compound	symmetry	system	functional	remark	result
α-Al2O3	R-3c	Pb on Al's site	DD-RSH-CAM	this method missed its lab check	most positive stable charge state 1 e; lowest stable charge state q -1 e
Zn-for-W substitution in a freestanding 2H-phase WSe2 monolayer	-	-	HSE06	-	maximum stable charge state 1 e; minimum stable defect charge q_min -1 e
wurtzite aluminum nitride	-	substitutional Co on the Al site (CoAl)	HSE06	this method missed its lab check	most positive stable charge state 1 e
tetragonal barium titanate	P4mm, #99	substitutional As on the O site (AsO), lattice site of multiplicity 1 and Wyckoff letter b, bonded to 2 Ti, bond lengths averaging 2.05 Å	HSE06	the perfect host is probably unstable at 0 K; a further charge may be stable; not checked against measurements	most positive stable charge state 5 e; lowest stable charge state q -1 e
alpha-germanium telluride	R3m, #160	interstitial Cu (Cu_i)	HSE06	a lower state may be missing; this method missed its lab check	most positive stable charge state 1 e; lowest stable charge state q 0.00 e
wurtzite CdSe	P63mc	C on Se's site	HSE06	a charge may not be stable	most positive stable charge state 3 e; lowest stable charge state q -2 e
zinc-blende indium antimonide	-	substitutional Si on the Sb site (SiSb)	r2SCAN+rVV10 with HSE06 band edges	this method missed its lab check	most positive stable charge state 0.00 e; lowest stable charge state q -1 e
zinc-blende GeSi	F-43m, #216	substitutional Sb on the Ge site (SbGe)	r2SCAN with HSE06 band edges	a further charge may be stable; this method missed its lab check	most positive stable charge state 1 e; lowest stable charge state q 0.00 e
AlSb	F-43m	interstitial Cl	r2SCAN+rVV10 with HSE06 band edges	a lower state may be missing	most positive stable charge state 1 e; lowest stable charge state q -1 e
wurtzite zinc oxide	P63mc, #186	substitutional Er on the Zn site (ErZn)	HSE06	a further charge may be stable; this method missed its lab check	most positive stable charge state 1 e; lowest stable charge state q 0.00 e
GeSi3	P-4m2, #115	interstitial W (W_i), alloy with ordered site occupancies	HSE06	a lower state may be missing; this method missed its lab check	most positive stable charge state 1 e; lowest stable charge state q 0.00 e
zinc-blende cadmium sulfide	F-43m, #216	substitutional Ge on the S site (GeS)	r2SCAN with HSE06 band edges	a further charge may be stable	most positive stable charge state 4 e; lowest stable charge state q -1 e